First-principles data

ZrSi2 in Cmcm, #63, F at a vacancy trap on the Si sublattice, energetically preferred Si site, F adjacent to 2 Zr and 3 Si, includes forming the vacancy, F2 gas as the fluorine source, removed atom going to pure silicon by PBEsol on rescaled r²SCAN geometries (remark: not checked against measurements) => solution energy (without zero-point energy) -1.26 eV, solution energy (with zero-point energy from r2SCAN) -1.24 eV
hydrogenated amorphous silicon, with 10% H (modelled as H12Si108), one Xe atom, at one cell's lowest site, centred 2.13 Å from the nearest atom of the undisturbed glass, closest contact Xe to H 2.62 Å by rev-vdW-DF2 on r²SCAN+rVV10 geometries (remark: not checked against measurements; a learned potential made the glass) => solution energy (from the free gas, negative if bound) 0.56 eV
Nb in Im-3m, #229, Cr in an interstitial position by r2SCAN (remark: not checked against measurements) => solution energy (against bulk Cr) 3.18 eV
NbSi2 in P6_222, #180, Cu on the Nb site by PBEsol on r²SCAN geometries (remark: not checked against measurements) => solution energy (against bulk Cu and bulk Nb) 3.29 eV
V2N in P-31m, interstitial Os by RPBE on r²SCAN geometries (remark: not checked against measurements) => solution energy (against bulk Os) 5.20 eV
Co interstitial in a-In2O3, q = +3, EF = Eg/2 above the VBM, average of the lowest-energy sites of all cells by HSE06 on r²SCAN geometries (remark: not checked against measurements; a learned potential made the glass) => solution energy (against a free Co atom) -7.09 eV
HfC in Fm-3m, #225, Y on the Hf site, rich limits from the elemental reference phases or the onset of spontaneous vacancy formation, neglecting secondary compound phases by RPBE on r²SCAN geometries (remark: not checked against measurements) => solution energy (Hf-rich, Y from bulk Y) 1.19 eV, solution energy (C-rich, Y from bulk Y) 0.07 eV
an extra Mo atom in amorphous Na2Si2O5, charge +1, Fermi level at mid-gap, mean over cells' lowest sites by r2SCAN (remark: not checked against measurements; a learned potential made the glass) => solution energy (against bulk Mo) 2.80 eV, solution energy (against a free Mo atom) -2.82 eV
an extra Zn atom in amorphous Zr2Al2O7, charge +1, Fermi level at mid-gap, mean over cells' lowest sites by PBEsol on r²SCAN geometries (remark: not checked against measurements; a learned potential made the glass; charge or spin leaves the guest in some cells) => solution energy (against bulk Zn) 1.13 eV, solution energy (against a free Zn atom) -0.45 eV
Mo interstitial in a-GeSe, q = +5, EF = Eg/2 above the VBM, average of the lowest-energy sites of all cells by PBEsol on r²SCAN geometries (remark: not checked against measurements; a learned potential made the glass) => solution energy (against bulk Mo) 2.16 eV, solution energy (against a free Mo atom) -4.95 eV
TiB2 in P6/mmm, #191, Y on the Ti site, rich limits from the elemental reference phases or the onset of spontaneous vacancy formation, neglecting secondary compound phases by optB86b-vdW on r²SCAN geometries (remark: not checked against measurements; may not be converged with the cell's size) => solution energy (Ti-rich, Y from bulk Y) 2.68 eV, solution energy (B-rich, Y from bulk Y) -0.61 eV
W2C in P-31m, #162, Bi on the C site, most favorable crystallographically distinct site, rich conditions limited only by the pure elements or spontaneous vacancies, no other intermetallics or compounds included by RPBE on r²SCAN geometries (remark: not checked against measurements) => solution energy (W-rich, Bi from bulk Bi) 9.19 eV, solution energy (C-rich, Bi from bulk Bi) 9.29 eV
MoP in P-6m2, #187, Bi on the P site, rich limits from the elemental reference phases or the onset of spontaneous vacancy formation, neglecting secondary compound phases by RPBE on r²SCAN geometries (remark: not checked against measurements) => solution energy (Mo-rich, Bi from bulk Bi) 3.29 eV, solution energy (P-rich, Bi from bulk Bi) 4.55 eV
Ti2CN in I4_1/amd, #141, Zn on the N site, chemically ordered alloy by r2SCAN (remark: not checked against measurements) => solution energy (against bulk Zn and N2) 6.67 eV
excess W atom dissolved in P-doped SiO2 glass with P:Si of 1:8, q = +3, EF = Eg/2 above the VBM, average of the lowest-energy sites of all cells by PBEsol on r²SCAN geometries (remark: not checked against measurements; the glass is a bond-switching model; this method may prefer other sites) => solution energy (against bulk W) 8.18 eV, solution energy (against a free W atom) -0.97 eV
Ta2C in P-3m1, #164, Fe on the C site by optB86b-vdW on r²SCAN geometries (remark: not checked against measurements) => solution energy (against bulk Fe and diamond) 6.26 eV